DFT results

F_O in amorphous In-Ga-Zn-O (In:Ga:Zn = 1:1:4)
functional: HSE06
remark: a learned potential made the glass; not checked against measurements; some of its traps are shallow in r2SCAN, and may ionise in a larger cell
standard deviation of the ε(+1/-1) transition level across defect sites: 0.27 eV

wet-chemical oxidation of the Ge-H bond in a Ge(SiH3)F2-H cluster representing SiGe by aqueous HO2⁻, stepwise oxidation mechanism, 3 additional explicit waters, etchant concentration 1 mol/L
functional: ωB97M-V/C-PCM//B3LYP-D4
remark: this method missed its lab check; probably too high, as this functional overestimates saddles with a long O-O bond
free energy of the second transition state (formation of the H-O bond with cleavage of the Ge-H and O-O bonds) with respect to the isolated reactants at 25 °C: 74.9 kJ mol⁻¹

non-crystalline In–Ga–Zn oxide with [In]:[Ga]:[Zn] = 1:3:2, O atom (neighbours Ga at 1.87 Å (which has 4 O), Zn at 2.01 Å (5 O), In at 2.14 Å (4 O); 5.27 Å from the defect) at an O vacancy holding one H (charge 0; as H on metal; the missing O was bonded to 2 Ga and 1 Zn; nearest metals Ga at 1.9 Å, Zn at 1.9 Å, Ga at 2.5 Å, Ga at 3.2 Å and In at 3.4 Å)
functional: LAK on r2SCAN geometries
remark: a learned potential made the glass; this form is never the stable one in HSE06
s-orbital spin population in the atom's PAW sphere: 0.012 electrons
np↑ − np↓ within the atomic PAW sphere: 0.093 electrons

OH-terminated amorphous SiO2 (4.1 OH nm⁻²), reaction [C2H3O2]* + Mo(NMe2)4 → NMe2* + [C2H3O2]Mo(NMe2)3 (Mo(NMe2)4 = tetrakis(dimethylamido)molybdenum) at a full inhibitor layer of acetic acid (bound by AcOH + OH* → C2H3O2* + H2O; 3.4 per nm²), A = 1.45 nm², P = 10 Pa
functional: transition-state theory on r2SCAN+rVV10
remark: not checked against measurements; an unconfirmed saddle; one patch of a glass that a learned potential made; the slab has a lower form; with estimated vibrations
log₁₀ of the net reaction rate per surface site (s⁻¹) at 150 °C, side reactions ignored: -4.7
log₁₀ of the net reaction rate per surface site (s⁻¹) at 250 °C, side reactions ignored: -4.7
log₁₀ of the net reaction rate per surface site (s⁻¹) at 350 °C, side reactions ignored: -4.7

non-crystalline InGaZnO4, Ga atom (neighbours O at 1.86, 1.90 and 1.90 Å; H at 1.54 Å; nearest metal Ga at 3.16 Å; 1.54 Å from the defect) at an O vacancy holding one H (charge -1; as H on metal; the missing O was bonded to 1 In and 2 Ga; nearest metals Ga at 1.5 Å, Zn at 1.6 Å, Zn at 2.3 Å, Ga at 2.5 Å and Ga at 3.0 Å)
functional: HSE06 on r2SCAN geometries
remark: such values missed their lab check; a learned potential made the glass; metals trap two of the electrons, and in HSE06 such forms are almost never as stable as charge +1
NQCC C_Q for Ga-71: -27.7 MHz
ηQ: 0.34

reaction Ru(tmm)(CO)* → Ru(tmm)* + CO* on Al-terminated RuAl(100), tmm: trimethylenemethane
functional: harmonic transition-state theory on optB88-vdW//rev-vdW-DF2
remark: the same calculation in rev-vdW-DF2 missed its lab check on barriers
log10(kf/s⁻¹) at 200 °C: -3.0
log10(kf/s⁻¹) at 300 °C: -0.3
log10(kf/s⁻¹) at 400 °C: 1.7
lg(k_rev/s⁻¹) at 300 °C, site-normalised, unit coverages: 9.9

one Au adatom on Cl/Si(100)-(2×1) with Cl–Si–Si–Cl dimers
functional: rev-vdW-DF2
remark: the same calculation in r2SCAN+rVV10 missed its lab check on barriers; it lies within the top layers, so is no ordinary adatom
minimum activation energy for surface diffusion by hopping: 0.148 eV
hopping barrier in the direction with the second-lowest diffusion barrier: 0.857 eV

C impurity diffusion in bulk bcc-W
functional: PBEsol
remark: the same calculation in r2SCAN missed its lab check
migration barrier of the interstitial C: 1.56 eV

polar orthorhombic (Pca21) HfO2 with Ca on 3.12% of the cation sites and compensating vacancies on 1.56% of the O sites, Hf31CaO63 SQS (one configuration), (111) film strained biaxially by +2%, collective polarization reversal, o-t-o path
functional: HSE06 on r2SCAN+rVV10 geometries
remark: the tetragonal structure is no minimum here, so the path may pass by others
calculated energy gap (at the transition state): 5.71 eV

wurtzite-type AlN with boron substituted on 8.33% and yttrium on 8.33% of the cation sites, unstressed, disorder represented by a single Al40B4Y4N48 quasirandom cell
functional: r2SCAN+rVV10
mean Bader net atomic charge on aluminum: 2.49 e
mean Bader net atomic charge on boron: 2.20 e
mean Bader net atomic charge on yttrium: 1.96 e
mean Bader net atomic charge on nitrogen: -2.43 e

gaseous AgBr, name: silver monobromide
functional: CCSD(T)//ωB97X-D3(BJ)
remark: includes a large, rough spin-orbit shift
first vertical ionization energy: 9.40 eV

indium gallium oxide (amorphous, 3 In per 1 Ga), O atom (neighbours In at 2.12 Å (which has 6 O), In at 2.17 Å (5 O), In at 2.26 Å (6 O), In at 2.27 Å (5 O); 2.76 Å from the defect) at an O vacancy (charge +2; the missing O was bonded to 2 In and 1 Ga; nearest metals In at 2.4 Å, In at 2.5 Å, Ga at 3.0 Å, In at 3.2 Å and Ga at 3.4 Å)
functional: HSE06 on r2SCAN geometries
remark: such values missed their lab check; a learned potential made the glass
¹⁷O quadrupolar coupling constant C_Q: 2.59 MHz
ηQ: 0.67

w-AlN:Sc with Sc at 16.7% of cation sites, (0001) film, -2% biaxial strain, one Al40Sc8N48 SQS, single-domain
functional: r2SCAN+rVV10
remark: not checked against measurements
d33,eff of a clamped film along the film normal: 4.26 pm/V

the aqueous oxidation of the Ge-Ge bond of GeH(OH)2-GeH3 (a cluster model of germanium) by HO2⁻, 3 further explicit waters, etchant at 1 mol/L, multistep oxidation
functional: B3LYP-D4/C-PCM
remark: this method missed its lab check; ωB97M-V's barriers for Ge and SiGe are far above those from measured etch rates
ΔG at 25 °C from the lower to the upper of the two points defining the ωB97M-V barrier: 70.8 kJ mol⁻¹

NH3* + Cl* -> NH2* + HCl* on Al/Ni-terminated NiAl (110)
functional: r2SCAN+rVV10//rev-vdW-DF2
remark: the same calculation in rev-vdW-DF2 missed its lab check
barrier height from the separately adsorbed reactants: 1.60 eV

atomic F adsorbed on AlN(10-10), with one OH on each top Al and one H on each top N, coverage 1.08 per nm²
functional: r2SCAN+rVV10
remark: the surface is metastable, as it has a lower form; a bond of the surface opens
minimum F-Al distance between adsorbate F and surface Al: 1.75 Å
min. d(H···F), H-bond with surface O-H as the donor: 2.06 Å

Cl⁻ production by DEA to gas-phase TaCl4 with TaCl3 as the neutral fragment
functional: PBE0-D3(BJ)//ωB97X-D3(BJ)
remark: not checked against measurements; a ground state's spin is unsure
thermochemical threshold at 0 K: 0.89 eV

bare β-Si3N4(0001), C atom (bonded to H and 2 C, and to N of the surface) of intact adsorbed RuCp2, coverage 0.67 per nm²
functional: PBEsol ΔSCF on r2SCAN+rVV10 geometries
remark: its lab check passed, but had no case like this; the surface is metastable, as it has a lower form; partly dissociated, with a bond stretched by over 18%
C 1s core-electron binding energy (CEBE) from the adsorbate-free substrate's vacuum level on a scale anchored to one measured line: 291.56 eV

MnCl2(10-14) facet, reaction Mn* + 2 Cl* + 2 Hacac(g) → Mn vacancy + Mn(acac)2(g) + 2 HCl(g) at a top Mn atom (originally bonded to 5 Cl), lateral cell area of 1.58 nm²
functional: r2SCAN+rVV10
remark: this method missed its lab check on which materials etch
energy change of the overall reaction per etched atom: 2.65 eV

gaseous dichlorodioxochromium (CrO2Cl2), Cr atom (bonded to 2 O and 2 Cl), free gas-phase molecule
functional: HSE06 ΔSCF on r2SCAN+rVV10 geometries
remark: its calibration, in a metal, may not carry over; functionals disagree widely; less sure for a transition metal in a compound
vacuum-referenced Cr 2p3/2 core-level binding energy calibrated against one experimental peak: 587.61 eV

clean TiN(100), reaction [CH3O]* + Hf(NMe2)4 → NMe2* + [CH3O]Hf(NMe2)3 (Hf(NMe2)4 = tetrakis(dimethylamido)hafnium) at a full inhibitor layer of trimethoxy(propyl)silane (bound by Si(nPr)(OMe)3 → SiC5H13O2* + CH3O*; 1.7 per nm²), less one molecule per cell,, A = 1.78 nm², P = 10 Pa
functional: transition-state theory on r2SCAN+rVV10
remark: not checked against measurements; from a constrained structure, not a true saddle; in the adsorbed product the ligand only bridges to the surface; its electronic state is in doubt; the constraint may raise the top; the products lie above the transition state; with estimated vibrations
log₁₀ of the net reaction rate per surface site (s⁻¹) at 150 °C, side reactions ignored: 1.8
log₁₀ of the net reaction rate per surface site (s⁻¹) at 250 °C, side reactions ignored: 0.1
log₁₀ of the net reaction rate per surface site (s⁻¹) at 350 °C, side reactions ignored: -1.1

gas-phase ion-pair formation e⁻ + NsBu2 → CH3CH2CHNCH(CH3)CH2CH3⁺ + CH3⁻ + e⁻, parent molecule: di-sec-butylaminyl radical
functional: CCSD(T)//ωB97X-D3(BJ)
remark: not checked against measurements
thermochemical threshold at 0 K: 9.19 eV

reaction of the F⁻ ion with SiH(SiH3)2-H (a cluster model of Si) in water that breaks the Si-H bond, 1 further explicit water, etchant at 1 mol/L, associative path
functional: ωB97M-V/C-PCM//B3LYP-D4
remark: this method missed its lab check; with so few waters the separated reactants lie too high, so the etchant seems too reactive
maximum Gibbs energy rise from the reactants or any minimum to a later transition state at 25 °C: 88.8 kJ mol⁻¹
decadic logarithm of the Eyring–Polanyi rate per bond in s⁻¹ at 25 °C with etchant at 1 mol dm⁻³: -2.8

gas-phase dissociative electron attachment e⁻ + 1,2,4,5-C6H2F4 → C6H2F3 (SMILES Fc1[c]cc(F)c(F)c1) + F⁻, parent molecule: 1,2,4,5-tetrafluorobenzene
functional: r2SCAN-D4//ωB97X-D3(BJ)
remark: not checked against measurements
thermochemical threshold at 0 K: 1.92 eV

vacant O site with NH introduced, near the interface of amorphous HfO2 on amorphous In2O3, distance from interface 1 into the amorphous HfO2: 2.0 Å
functional: TASK
remark: one site in one model; a metastable level in HSE06; the passivant doesn't stay bonded at the defect; the same calculation in HSE06 missed its lab check
E(+1/0) − EV, with EV of amorphous In2O3: 0.55 eV

hydrogenated amorphous silicon nitride (SiN:H) with 20% H (modelled as Si44N62H26), one triplet O2 molecule, at one cell's lowest site, centred 2.03 Å from the nearest atom of the undisturbed glass, closest contact O to H 1.89 Å
functional: r2SCAN+rVV10
remark: not checked against measurements; the glass is a bond-switching model; the search can miss sites where the gas takes an electron or reacts
E(host + dissolved gas) − E(host) − E(free gas): 0.10 eV
change in zero-point energy on dissolution: 0.04 eV

gas-phase reaction InH2(NEt2) → InH3 + EtN=CHMe
functional: CCSD(T)//PBE0-D3(BJ)
remark: not checked against measurements
reaction enthalpy at 298 K: 94.7 kJ mol⁻¹

Al5W (P6_322, #182), atomic site-swapping disorder, long-range atomic order -0.01, ordered limit 1, random limit 0
functional: PBEsol
remark: a cell changed shape, which a film might not allow
density ρ: 5.68 g/cm^3
volumetric strain with respect to the ideal crystal with an equal number of sites (error bar of at least 0.5 percentage points): 2.8 %

SnTa3S6 (P6_3/mcm, #193), r2SCAN lattice parameters and atomic positions
functional: HSE06
ballistic conductance per unit area across the (0001) plane: 0.0515 ×10¹⁵ S/m²
ballistic conductance per unit area across the (10-10) plane: 0.247 ×10¹⁵ S/m²
ballistic conductance per unit area across the (11-20) plane: 0.249 ×10¹⁵ S/m²
ballistic conductance per unit area across the (10-11) plane: 0.234 ×10¹⁵ S/m²

reaction Si3H8* → SiH3SiHSiH3* + H* on Ru/Si-terminated CsCl-type RuSi(110) precovered with 1.2 dmbd per nm², 1.7 nm² cell, dmbd: 2,3-dimethylbutadiene
functional: optB88-vdW//rev-vdW-DF2
remark: the same calculation in rev-vdW-DF2 missed its lab check on clean surfaces' barriers; the surface itself rearranges
transition-state energy relative to the gas-phase reactant: -2.58 eV

gas-phase reaction Ta(OMe)5 → TaH(OMe)4 + HCHO
functional: transition-state theory on r2SCAN-D4//PBE0-D3(BJ)
remark: not checked against measurements; the saddle lies below the separated products
decadic logarithm of k∞ in s⁻¹ at a temperature of 200 °C: -9.4
decadic logarithm of k∞ in s⁻¹ at a temperature of 300 °C: -5.4
decadic logarithm of k∞ in s⁻¹ at a temperature of 400 °C: -2.6

adsorbed O3 on unpassivated Ge(100) with a p(2×2) buckled-dimer reconstruction, intact molecule, surface coverage 0.78 nm^-2
functional: HSE06-D3//r2SCAN+rVV10
remark: the same calculation in r2SCAN+rVV10 missed its lab check; at best metastable, as a reacted form is lower in r2SCAN+rVV10
adsorption energy E_ads (negative = exothermic): -3.66 eV